We ran PET-OMat-S (machine-learned potential) on Si6 V1 W2 in Immm and found that its compression modulus is 199 GPa.

We ran WC on D022 tantalum trialuminide in I4/mmm and found that its DOS within ~0.4 eV of E<sub>F</sub> is 0.192 states/eV per atom.

We ran r2SCAN+rVV10+SOC on an arsenic dopant on a selenium site (AsSe) (site 4 of 4) in Pd1 Pt5 Se12 in C2/m (1 in 24) and found that its DOS within ~0.4 eV of E<sub>F</sub> is 0.185 states/eV per atom.

When Sb2OS2 in Cmc21 is calculated with DFT-HSE06, the theoretical VBM–CBM gap is 1.04 eV.

When S4 V1 Zr1 in Pc is calculated with MGGAC, the DOS within ~0.4 eV of E<sub>F</sub> is 0.172 states/eV per atom, the spin polarization around the Fermi energy is 85.47 % and the maximum site-projected spin moment is 1.335 μ_B.

When the (010) surface of PdAu4Al in Amm2 (4.0 Å film) is calculated with N12, the E<sub>vac</sub> − E<sub>F</sub> is 4.60 eV.

When a neutral Mo-on-Ta antisite (next to 4 Mo and 4 Ta) in Ta3Mo in Fm-3m (32-atom cell, Ta-rich) is calculated with MS0, the ΔE<sub>f</sub> is 0.11 eV.

We ran DFT-r2SCAN on a tellurium dopant on an arsenic site (TeAs) (next to 3 Ga and 1 In) in As2 Ga2 In1 P1 in Cm (1 in 12) (remark: doubtful) and found that its lattice parameter along the a axis is 13.51 Å, its b is 4.097 Å and its c-axis lattice parameter is 5.778 Å.

We ran DFT-HSE06 on a neutral Si vacancy (site 8 of 9) in SnGe4Si9 in R3m (42-atom cell) and found that its DOS within ~0.4 eV of E<sub>F</sub> is 0.106 states/eV per atom.

When a neutral platinum vacancy (VPt) (site 3 of 4) in Pt9 Ti2 Zr1 in P4/mmm (24-atom cell) is calculated with DFT-r2SCAN, the average outward breathing displacement of the defect's nearest neighbours is -0.036 Å and the maximum displacement of a host atom from its unrelaxed position is 0.061 Å.

We ran PET-MAD-S 1.6 (machine-learned potential) on a (001)-oriented In3 Pd2 Sr2 surface in C2/m (7.0 Å film) and found that its surface energy per unit area is 0.96 J m-2.

When a two-dimensional structure of Cl1 H1 O1 Th1 in R-3m (1 layer) is calculated with HISS, the electron effective mass m* is 3.41 m_0.

We ran N12 on an iridium dopant on a ruthenium site (IrRu) in FeSi-type ruthenium monosilicide (1 in 16) (remark: doubtful: the moment doesn't fit the electron count, so bands are partly filled on this k-mesh) and found that its total spin magnetic moment of the cell is 0.557 μ_B and its maximum site-projected spin moment is 0.068 μ_B.

When a gadolinium dopant on an yttrium site (GdY) in perovskite YTiO<sub>3</sub> in Pnma (1 in 8) is calculated with PBEsol+DMFT, the long-time d-shell moment in the paramagnet (maximum over sites) is 0.787 μ_B and the highest instantaneous on-site magnetic moment of the d electrons is 1.346 μ_B.

When an iridium dopant on a palladium site (IrPd) in In1 Pd2 Sb1 Zr2 in I-42d (1 in 8) is calculated with BEEF-vdW (remark: doubtful: it includes the strain energy of another functional's geometry), the ΔE<sub>sub</sub> is -0.14 eV.

We ran PBEsol+DMFT on a neutral antimony vacancy (VSb) (8-fold site) in Co1 La1 Sb2 in P4/nmm (32-atom cell) and found that its long-time d-shell moment in the paramagnet (maximum over sites) is 0.692 μ_B and its highest instantaneous on-site magnetic moment of the d electrons is 1.494 μ_B.

We ran DFT-PBEsol on a (010)-oriented Bi5 In1 Mg6 surface in P-1 (13.1 Å film) and found that its surface energy per unit area is 0.45 J m-2.

We ran MACE-MPA-0 (machine-learned potential) on a zirconium dopant on a tungsten site (Zr<sub>W</sub>) in C4 Ti2 V1 W1 in R-3m (1 in 4) and found that its ΔE<sub>sub</sub> is -1.22 eV.

We ran HISS on the (100) surface of CdC4N2H4Cl2 in C2/m (5.8 Å film) and found that its theoretical VBM–CBM gap is 4.04 eV.

We ran SCAN+rVV10 on an arsenic dopant on a phosphorus site (AsP) in Ag1 O5 P1 Zr1 in C2/c (1 in 4) (remark: doubtful: it includes the strain energy of another functional's geometry) and found that its ΔE<sub>sub</sub> is 4.20 eV.

We ran HISS on Ga1 Si2 Y2 in P4/mbm and found that its DOS within ~0.4 eV of E<sub>F</sub> is 0.280 states/eV per atom.

We ran GW (G₀W₀@r2SCAN) on a neutral bromine vacancy (VBr) in PH<sub>4</sub>Br (phosphonium bromide) in P4/nmm (48-atom cell) and found that its theoretical largest gap near E<sub>F</sub> is 3.891 eV and its theoretical HOMO-LUMO energy gap ΔE<sub>HL</sub> is 1.061 eV.

We ran DFT-r2SCAN on NbV3Mo2Si2 in Pmm2 and found that its formation enthalpy is -0.46 eV per atom.

When a (110)-oriented slab of Au1 Cu1 Mg1 Y1 (about 7 Å thick, with Pd for the outermost Au) is calculated with DFT-HSE06 (remark: doubtful), the DOS within ~0.2 eV of E<sub>F</sub> is 0.550 states/eV per atom.